Calculated properties

Crystal, Case, Method, Remark, Result
4H-silicon carbide, "Si–B complex (Si_C–B_C), 4H polytype, charge 0, spin 1/2, on the quasi-cubic site of C and the quasi-cubic site of C, about C1 symmetry, nucleus: Si with 2 C at 1.85 Å, 1 B at 1.92 Å and 1 Si at 2.19 Å, 1.92 Å from the atom with the most spin", DD-PBE0 on HSE06 geometries, the isotropic part lacks core polarization, isotropic ²⁹Si hyperfine coupling a -4.05 MHz; axial ²⁹Si hyperfine coupling b (A∥ = a + 2b) -21.8 MHz
HfS2 (P-3m1) with P on 2.08% of the S sites (6.2×10²⁰ cm⁻³), "ordered uncharged dopants in a bulk layered crystal, r2SCAN+rVV10-optimized lattice of the undoped material, spin-orbit effects ignored", LAK on r2SCAN+rVV10 geometries, not checked against measurements, magnetic moment per dopant 1 μB; magnetic moment on P 0.34 μB; magnetic moment on P's neighbors 0.02 μB
adsorbate-free hexagonal-phase La2O3(0001), "ordered monolayer of the phosphonic acid C10H6F17O3P (R-PO(OH)2 → RPO3H* + H*, R = 1H,1H,2H,2H-perfluorodecyl, H* on a surface anion), coverage 2.49 molecules nm⁻², 1 per surface cell", rev-vdW-DF2, "protons moved, so the layer isn't quite the equation's product; includes a rearrangement of the surface", number of gauche bonds in the tails 0 per cell; mean number of bonds to the surface 6 per molecule; mean bond length from the molecule's O to the surface's La 2.68 Å
CH3 adsorbed on Al-terminated θ-CuAl2(001) precovered with 3.3 dmap per nm², "1.83 nm² cell, dmap: 1-dimethylamino-2-propoxide", optB88-vdW//rev-vdW-DF2, the same calculation in rev-vdW-DF2 missed its lab check on clean surfaces, adsorption energy (negative if bound) -2.32 eV
intermediate in the aqueous cleavage of the Si-O bond of Si(CH3)(OH)2-OSiH3 (a cluster model of a low-k organosilicate) by HF2⁻, "1 further explicit water, etchant at 1 mol/L, associative path; at this point: adduct", B3LYP-D4/C-PCM, -, Si-O distance (bond to the leaving group) 1.836 Å; Si-F distance (new bond) 1.761 Å; angle between the new bond and the bond to the leaving group 174 degrees
amorphous In-Ga-O with In:Ga = 1:1, "Ga atom (bonded to 4 O; to 5 O without the defect; 2.42 Å from the defect) at an O vacancy holding two H (charge 0; as two H on metals; the missing O was bonded to 3 Ga; nearest metals Ga at 1.6 Å, Ga at 2.1 Å, Ga at 2.4 Å, In at 3.3 Å and Ga at 3.4 Å)", LAK on r2SCAN geometries, such values missed their lab check; a learned potential made the glass; includes a lasting rearrangement of the glass, quadrupole coupling C_Q of ⁷¹Ga 18.3 MHz
bond scission in SiHCl3* giving SiHCl2* + Cl* on Si-terminated tetragonal MoSi2(112) after adsorption of an additional 16.9 Si atoms nm⁻², supercell area of 1.24 nm², optB88-vdW//rev-vdW-DF2, "the same calculation in rev-vdW-DF2 missed its lab check on clean surfaces' barriers; the surface itself rearranges; the layer rearranges into a lower form than its reference; the layer has a lower arrangement that the search missed; counts from the reactant's rearranged layer; the top may be too high, as its layer is in a higher form than the reactant's", activation barrier from the adsorbed reactant 0.62 eV
reaction CoCp(CO)2* → Co(CO)2* + (Cp)* on Si-terminated CoSi2(111) precovered with 2.7 N(CH3)2 per nm², supercell area of 1.49 nm², r2SCAN+rVV10//rev-vdW-DF2, the same calculation in rev-vdW-DF2 missed its lab check on clean surfaces' barriers; a lower path may have been missed; the saddle is mainly another motion than the bond's breaking; DFT didn't follow the whole path, activation barrier from the adsorbed reactant 1.04 eV; energy of the transition state relative to the gas-phase reactant -0.43 eV